DFT results

Within LAK on r²SCAN geometries, an O atom (bonded to 1 In and 3 Zn at 1.88 to 2.20 Å) in underdense amorphous InGaZnO4 of density 5.24 g/cm³ (quenched structure 3, no defects) (remark: such values missed their lab check; a learned potential made the glass) is found to have a C_Q (e²qQ/h) of ¹⁷O of -2.35 MHz.